ZrBr4* + AlH2* → AlH2Br* + ZrBr3* on the Al-terminated (110) surface of D0₂₃ ZrAl3
functional: optB88-vdW//rev-vdW-DF2
remark: the same calculation in rev-vdW-DF2 missed its lab check
activation barrier from reactants adsorbed at infinite separation: 0.41 eV

reaction AlH(CH3)2I* + Cu* → Al(CH3)2I* + CuH* on Al/Cu-terminated θ-CuAl2(101)
functional: r2SCAN+rVV10//rev-vdW-DF2
remark: the same calculation in rev-vdW-DF2 missed its lab check; a bond is so stretched that an adsorbate may be little more than its pieces; further bonds break past the saddle
activation barrier from reactants adsorbed at infinite separation: 0.49 eV

reaction of adsorbed Zn(C2H5)2Cl with adsorbed WO2Cl to form adsorbed WO2(C2H5)Cl and Zn(C2H5)Cl on W(110)
functional: r2SCAN+rVV10//rev-vdW-DF2
remark: the same calculation in rev-vdW-DF2 missed its lab check; a bond is so stretched that an adsorbate may be little more than its pieces; the barrier may be far too high, as the path may not begin at the reactant's lowest pose; the path may not begin at the reactant's pose; only an estimate, as no saddle converged; a reactant or product has no intact minimum
activation barrier from reactants adsorbed at infinite separation: 0.34 eV

reaction Mo(PhMe)2* + O* → Mo(cyclo[C(CH2)CHCHCHCHCH])(PhMe)* + OH* on Mo(110) precovered with 9.1 O per nm², lateral cell area: 1.75 nm²
functional: r2SCAN+rVV10//rev-vdW-DF2
remark: the same calculation in rev-vdW-DF2 missed its lab check on clean surfaces' barriers; includes a transfer of charge that depends on the cell, and is probably overstated; the barrier may be too high, as the path starts above the reactants' lowest state
activation barrier from reactants adsorbed at infinite separation: 1.80 eV

reaction N2H4* + O* → NH2NH* + OH* on Ru(0001) precovered with 5.9 O per nm², lateral cell area: 1.02 nm²
functional: r2SCAN+rVV10//rev-vdW-DF2
remark: the same calculation in rev-vdW-DF2 missed its lab check on clean surfaces' barriers
activation barrier from reactants adsorbed at infinite separation: 0.39 eV

reaction Ir(hfac)(CO)2* + H* → Ir(CO)2* + Hhfac* on Ir(211) precovered with 5.5 H per nm², 1.82 nm² cell, Hhfac: hexafluoroacetylacetone (enol), hfac: hexafluoroacetylacetonate
functional: r2SCAN+rVV10//rev-vdW-DF2
remark: the same calculation in rev-vdW-DF2 missed its lab check on clean surfaces' barriers
activation barrier from reactants adsorbed at infinite separation: 0.92 eV

elementary step Al(N(CH3)2)3(a) + CuCl(a) → Al(N(CH3)2)3Cl(a) + Cu(a) on Al/Cu-terminated η2-CuAl (001) (axes b < c < a)
functional: rev-vdW-DF2
remark: this method missed its lab check
activation barrier from reactants adsorbed at infinite separation: 1.03 eV

reaction Si3H8* + F* → SiH3SiH2SiH2* + HF* on Si-terminated TaSi2(10-12) precovered with 15.7 F per nm², lateral cell area: 1.53 nm²
functional: rev-vdW-DF2
remark: this method missed its lab check on clean surfaces' barriers; the surface itself rearranges; the layer rearranges into a lower form than its reference; an adsorbed state may be short-lived; it may split as it lands; the layer rearranges into a higher form than its reference, and a lower one may exist; the layer has a lower arrangement that the search missed; the barrier may be far too high, as the path may not begin at the reactant's lowest pose; the search may have missed a lower arrangement of the layer; may include a further rebuilding of the surface
activation barrier from reactants adsorbed at infinite separation: 3.45 eV

TiI4* + SiI3* → TiI3* + SiI4* step on the (0001) surface of Ti5Si3 with mixed Si/Ti termination
functional: rev-vdW-DF2
remark: this method missed its lab check; the program warned about an electronic state; the barrier may be far too high, as the path may not begin at the reactant's lowest pose
activation barrier from reactants adsorbed at infinite separation: 3.36 eV

reaction Co(tmeda)Cl* + Al(CH3)3Cl* → Co(tmeda)(CH3)Cl* + Al(CH3)2Cl* on Co(0001), tmeda: tetramethylethylenediamine
functional: RPBE//rev-vdW-DF2
remark: a pose with a barely broken bond is lower; a bond is so stretched that an adsorbate may be little more than its pieces; the barrier may be far too high, as the path may not begin at the reactant's lowest pose; the path's real top is probably higher; only an estimate, as no saddle converged; a reactant or product has no intact minimum
activation barrier from reactants adsorbed at infinite separation: 1.28 eV

Ni(tmeda)Cl2* + AlH(CH3)2* → Ni(tmeda)Cl* + AlH(CH3)2Cl* over Al-terminated Ni2Al3(10-11), tmeda: tetramethylethylenediamine
functional: rev-vdW-DF2
remark: this method missed its lab check; a lower path, on which other bonds change too, may exist; a much lower path may exist
activation barrier from reactants adsorbed at infinite separation: 1.23 eV

elementary step cyclo[CCCH2CHCHCHCHCH]* + O* -> cyclo[CCCH2CHCCHCHCH]* + OH* on the Rh(100) surface
functional: RPBE//rev-vdW-DF2
activation barrier from reactants adsorbed at infinite separation: 1.39 eV